Simulation summary

O(2×1)/Mo(110) with threefold-hollow adsorption at θ_O = 0.5, Ta atom (in C8H24N4Ta; bonded to 4 N, and to 2 O of the surface) of reacted Ta(NMe2)5 (split into C8H24N4Ta (on Mo and O) and C2H6N (on Mo)), adsorbate coverage of 0.89 per nm² by PBEsol ΔSCF on r2SCAN+rVV10 geometries (remark: not checked against measurements; other products may be lower; less sure for a transition metal in a compound) => core-level Ta 4f7/2 binding-energy shift (relative to Ta bonded to 5 N in gaseous Ta(NMe2)5, after adding the adsorbate-free surface's work function) 1.06 eV
hydroxylated α-cristobalite SiO2(101) (4.9 OH/nm², single silanols), etch step (*O)SiF3 + HBr(g) → *OH + SiBrF3(g) (HBr breaking the last Si-O back bond; once the site has reacted with 2 HF), computational cell spanning 1.63 nm² in the surface plane by HSE06-D3(BJ)//r2SCAN+rVV10 with a CCSD(T) cluster correction (remark: not checked against measurements) => energy of the separated products relative to the separated reactants 0.58 eV, reaction energy ΔE_r (free reactants to adsorbed products, desorption excluded) 0.17 eV, desorption energy of the gas-phase product 0.41 eV
isolated system of one neutral silver atom and one neutral tantalum atom, lowest state found, head-on (180° c.m. scattering), c.m. energies by scalar-relativistic Hartree-Fock (remark: not checked against measurements) => distance of closest approach at 300 eV 0.959 angstrom, distance of closest approach at 1000 eV 0.726 angstrom, distance of closest approach at 3000 eV 0.535 angstrom
Si(nPr)(OMe)3 adsorbed on β-Si3N4(0001) with 6.0 NH2 and 6.0 NH per nm², 0.67 intact molecules per nm² by RPBE-D3//r2SCAN+rVV10 (remark: not checked against measurements) => energy of adsorption, negative when adsorption is favorable -0.77 eV
gaseous InMe(iPr), name: isopropyl(methyl)indium by binary-encounter-Bethe (BEB) theory on Hartree-Fock orbitals with an ωB97M-V threshold (remark: not checked against measurements) => 50 eV total electron ionisation (EI) cross-section 15.1 Å², 70 eV total electron ionisation (EI) cross-section 15.9 Å², 100 eV total electron ionisation (EI) cross-section 15.4 Å², 200 eV total electron ionisation (EI) cross-section 12.2 Å², 500 eV total electron ionisation (EI) cross-section 7.23 Å², 1000 eV total electron ionisation (EI) cross-section 4.41 Å²
amorphous HfO2 surface with an OH density of 6.7 nm⁻², reaction HCOOH → O2CH* + H* (by O-H scission), cell footprint 1.19 nm² by HSE06-D3(BJ)//r2SCAN+rVV10 (remark: r2SCAN+rVV10 missed its lab check on barriers; one patch of a glass that a learned potential made; the saddle may be that of another motion) => ΔE‡ (from the adsorbed state) 0.32 eV, apparent activation energy relative to the separated reactants -0.87 eV
gas-phase dissociative ionization e⁻ + InH2Et → InH2⁺ + C2H5 + 2 e⁻ by ωB97M-V//ωB97X-D3(BJ) (remark: not checked against measurements) => thermodynamic threshold energy at 0 K 9.17 eV
H interstitial at the a-SiO2/a-InGaZnO4 interface, structural model 2, 5.0 Å from interface 2 in a-SiO2, bonded to 1 O for q = +1 and to 1 Si for q = -1 by TASK (remark: one site in one model; the same calculation in HSE06 missed its lab check) => defect effective U parameter centered on charge state 0 -3.82 eV
gas-phase dissociation Ru(allyl)I(CO)3⁻ (rearranged) → Ru(allyl)(CO)3⁻ + I by ωB97M-V//ωB97X-D3(BJ) (remark: not checked against measurements) => energy change on dissociation at 0 K 1.66 eV
Al2Ti in Cmmm, antisite disorder, long-range order parameter 0.74, where 1 is ordered and 0 random by PBEsol => volumetric mass density 3.56 g/cm^3, volumetric strain with respect to the ideal crystal with an equal number of sites (error bar of at least 0.5 percentage points) 1.7 %
unsupported (110) nanosheet comprising 8 cationic layers of m-Hf0.5Zr0.5O2 (P21/c), Hf and Zr on alternate atomic planes, top and bottom surfaces each with 1 O exchanged for 1 NH per 38 Å² cell by HSE06 on r2SCAN+rVV10 geometries (remark: not checked against measurements; sensitive to the arrangement of H; the k-mesh can miss a band edge) => ionisation energy on the higher-vacuum-level side 6.05 eV, E_vac − E_VBM at the surface with the lower E_vac 6.02 eV, electron affinity referenced to the higher of the slab's two vacuum levels 1.30 eV, lower-vacuum-level-side electron affinity 1.26 eV, theoretical E_gap (counting any surface states) 4.76 eV
fluorinated anatase TiO2(101) with an F coverage of 10.3 nm⁻², reaction Ti* + 4 F* + HCl(g) → Ti vacancy + TiF3Cl(g) + HF(g) at a top Ti atom (originally bonded to 4 O and 2 F), simulation cell with a 1.16 nm² cross-section parallel to the surface by ωB97M-V//r2SCAN+rVV10 (remark: r2SCAN+rVV10 missed its lab check on which materials etch) => energy of the overall reaction per atom removed 3.83 eV
gaseous CuCl(NH3), name: amminechlorocopper by ωB97M-V//ωB97X-D3(BJ) => Cl 3p contribution to the orbital from which the electron is removed in vertical ionisation 56 %, Cu 3d contribution to the orbital from which the electron is removed in vertical ionisation 43 %, r_rms of the orbital vacated on vertical ionisation 1.5 angstrom
gas-phase reaction BiCl2 → BiCl + Cl by a collision-limit estimate on r2SCAN-D4//PBE0-D3(BJ) (remark: not checked against measurements; spin-orbit coupling is treated only roughly) => upper bound on log10(k∞/s⁻¹) at 200 °C -14.1, upper bound on log10(k∞/s⁻¹) at 300 °C -9.0, upper bound on log10(k∞/s⁻¹) at 400 °C -5.4
amorphous InGaZnO4 (cooled at 270 K/ps), Zn atom (bonded to 5 O; to 4 O without the defect; 2.56 Å from the defect) at interstitial H (charge +1; as a hydroxyl; nearest metals Zn at 2.2 Å, Ga at 2.4 Å, Zn at 2.6 Å, Zn at 2.7 Å and In at 2.7 Å) by r2SCAN (remark: not checked against measurements; a learned potential made the glass; without the cell's charged background, about 0.2 eV higher per unit of positive charge; with the core hole its sign may differ) => Zn 1s binding energy shift in the initial-state approximation, relative to the Zn mean in the pristine film -0.02 eV, initial-state chemical shift of the Zn 1s XPS binding energy from the same atom's defect-free value -0.09 eV
gas-phase reaction ReBr6 → ReBr5 + Br by r2SCAN-D4//PBE0-D3(BJ) (remark: spin-orbit coupling is treated only roughly) => BDE_298 98.5 kJ mol⁻¹
polar o-Hf0.5Zr0.5O2 with 3.12% of the cations replaced by Sr and 1.56% of the O sites left vacant as compensation, biaxially strained (-1%) (001) film, one Zr16Hf15SrO63 special quasi-random supercell, monodomain state, direction 1 the long axis and direction 3 the polar axis, with P measured from fluorite by r2SCAN (remark: not checked against measurements) => elastic stiffness C11 395 GPa, elastic stiffness C22 382 GPa, elastic stiffness C33 391 GPa, elastic stiffness C23 132 GPa, elastic stiffness C13 121 GPa, elastic stiffness C12 162 GPa
palladium silicide (Pd2Si) in P-62m, No. 189, oxygen atoms inserted at random interstitial positions, c = 3.2/100 per lattice site by r2SCAN on PBEsol geometries (remark: many defects may have changed form on relaxing; a cell changed shape, which a film might not allow) => approximate relative contribution of silicon to the PDOS at E_F 13 %, approximate relative contribution of palladium to the PDOS at E_F 83 %, approximate relative contribution of oxygen to the PDOS at E_F 3 %
0.25 ML O(hcp)/Ru(0001)-(2×2), C atom (bonded to 3 H and Pt; one of 2 alike) of intact adsorbed Pt(MeCp)Me3, adsorbate coverage of 0.99 per nm² by PBEsol ΔSCF on r2SCAN+rVV10 geometries (remark: not checked against measurements; partly dissociated, with a bond stretched by over 18%) => C 1s core-level shift (CLS) referenced to C bonded to 3 H and Pt in a free MeCpPtMe3 molecule, with the adsorbate-free substrate's work function added -0.10 eV
unsupported (-101) nanosheet comprising 8 cationic layers of m-ZrO2 (P21/c), 1 H2O adsorbed on each surface per 35 Å² cell by LDA on r2SCAN+rVV10 geometries (remark: not checked against measurements; sensitive to the arrangement of H) => magnitude of the vacuum potential step across the slab 0.00 eV
Ga2O3 in the amorphous state, O atom (bonded to 3 Ga; 3.82 Å from the defect) at interstitial H (charge +1; as a hydroxyl; nearest metals Ga at 2.3 Å, Ga at 2.4 Å, Ga at 2.5 Å, Ga at 2.7 Å and Ga at 3.1 Å) by HSE06 on r2SCAN geometries (remark: such values missed their lab check; a learned potential made the glass) => ¹⁷O QCC (C_Q) 4.24 MHz
amorphous indium gallium zinc oxide with an atomic ratio of In:Ga:Zn = 3:2:1, In atom (bonded to 5 O; 3.81 Å from the defect) at an O vacancy holding one H (charge -1; as H on metal; the missing O was bonded to 3 In and 1 Ga; nearest metals Ga at 2.0 Å, In at 2.3 Å, In at 2.3 Å, In at 2.8 Å and Zn at 3.5 Å) by r2SCAN (remark: such values missed their lab check, which had only other elements; a learned potential made the glass; it may ionize in a larger cell; metals trap two of the electrons, and in HSE06 such forms are almost never as stable as charge +1; includes a lasting rearrangement of the glass) => ¹¹⁵In quadrupole coupling C_Q (eQV_zz/h) -225 MHz, asymmetry η_Q of the quadrupole coupling tensor 0.54
isolated system of one neutral iron atom and one neutral tin atom, lowest electronic state found, relative to the separated-atom limit by scalar-relativistic PBE0 (remark: not checked against measurements) => pair interaction energy at an interatomic distance of 0.7 Å 616.7 eV, pair interaction energy at an interatomic distance of 0.8 Å 377.8 eV, pair interaction energy at an interatomic distance of 0.9 Å 241.8 eV, pair interaction energy at an interatomic distance of 1 Å 157.5 eV, pair interaction energy at an interatomic distance of 1.1 Å 102.0 eV, pair interaction energy at an interatomic distance of 1.2 Å 66.12 eV
bilayer of a-HfO2 on top of a-In3GaZn2O8, O atom (bonded to 4 Hf at 2.03 to 2.32 Å; 2.5 Å from the defect's centre; 3.3 Å into the amorphous HfO2 from the interface) at an O vacancy (charge 0; 4.4 Å into the amorphous HfO2 from the interface) in a stack by HSE06 ΔSCF (remark: atoms' shifts narrowly missed their lab check; one small model of the interface) => O 1s core-level shift relative to the same atom in the defect-free structure 0.03 eV
gas-phase reaction [ZnBr2]2 → 2 ZnBr2 by a collision-limit estimate on r2SCAN-D4//PBE0-D3(BJ) (remark: not checked against measurements) => upper bound on log10(k∞/s⁻¹) at 200 °C 6.9, upper bound on log10(k∞/s⁻¹) at 300 °C 8.6, upper bound on log10(k∞/s⁻¹) at 400 °C 9.8
isolated system of one neutral potassium atom and one neutral germanium atom, lowest electronic state found, relative to the separated-atom limit by scalar-relativistic LDA (remark: not checked against measurements) => pair interaction energy at an interatomic distance of 0.2 Å 11215.1 eV, pair interaction energy at an interatomic distance of 0.25 Å 6847.1 eV, pair interaction energy at an interatomic distance of 0.3 Å 4423.0 eV, pair interaction energy at an interatomic distance of 0.35 Å 3015.7 eV, pair interaction energy at an interatomic distance of 0.4 Å 2155.6 eV, pair interaction energy at an interatomic distance of 0.45 Å 1582.4 eV
amorphous SiOCN with 11 at.% H (Si40O40N18C10H14 model), one H2 molecule, site: one cell's bottleneck, ring: 11 Si, 5 N, 6 O, center to nearest atom of undisturbed glass: 1.84 Å, shortest contact: H–H 1.86 Å by transition-state theory on r2SCAN+rVV10 (remark: not checked against measurements; the glass is a bond-switching model; one of the path's saddles is unconfirmed, so the barrier may be too low; uncertain by an order of magnitude or more; a real film may be far more permeable) => cell-specific log10 permeability (mol/(m s Pa), dilute gas, T = 25 °C) -13.9, cell-specific log10 permeability (mol/(m s Pa), dilute gas, T = 200 °C) -13.5, cell-specific log10 permeability (mol/(m s Pa), dilute gas, T = 400 °C) -13.2
amorphous indium gallium zinc oxide with an atomic ratio of In:Ga:Zn = 1:1:2, O atom (neighbours Ga at 1.89 Å (which has 4 O), Zn at 2.01 Å (5 O), Zn at 2.12 Å (5 O), In at 2.27 Å (6 O); 2.49 Å from the defect) at interstitial H (charge 0; as H on metal; nearest metals Zn at 1.7 Å, Zn at 2.3 Å, In at 2.7 Å, Ga at 2.7 Å and Zn at 3.0 Å) by LAK on r2SCAN geometries (remark: a learned potential made the glass; this form is never the stable one in HSE06) => spin-up minus spin-down s-electron count in the atomic PAW sphere 0.004 electrons, p spin population ρ_p inside the atom's PAW sphere 0.072 electrons
dissociation of gaseous ScF into Sc and F atoms by B2GP-PLYP-D3(BJ)//ωB97X-D3(BJ) (remark: not checked against measurements) => bond dissociation energy at 0 K 6.12 eV
the aqueous reaction HF + Si(OH)3(OSiF2(OH)) → SiF3(OH) + Si(OH)4, undissociated molecules at 1 mol/L in pure water, no explicit solvent by ωB97M-V/SMD//B3LYP-D4 (remark: checked against only a few measurements; the continuum hydrates HF too weakly) => Gibbs free energy of reaction at 25 °C -22.5 kJ mol⁻¹, E_el(products) − E_el(reactants) -11.9 kJ mol⁻¹
aqueous MoO2(OH)-OMoO2OH + HCl reaction (Mo–O cleavage, MoO3 cluster model), 3 additional explicit water molecules, 1 M preassociated etchant, incoming ligand binds to the metal first by PBE0-D3(BJ)/SMD//B3LYP-D4 (remark: this method missed its lab check; the metal has fewer neighbors than in many solids, so may react far more easily than its film; the metal may hold too few waters; ωB97M-V's barriers on metals are below measured ones; forms with a further bridge, which can be much lower, were left out) => effective activation Gibbs energy at 25 °C (maximum rise above the lowest preceding minimum, reactants included) 82.9 kJ mol⁻¹, log₁₀(k_TST/s⁻¹) per bond (25 °C, [preassociated etchant] = 1 M) -1.7
(CH3)3CNH* dissociation to (CH3)3CN* and H* on the Mo/N termination of β-Mo2N(001) by r2SCAN+rVV10//rev-vdW-DF2 (remark: not checked against measurements) => reaction energy for separately adsorbed reactants and products -0.17 eV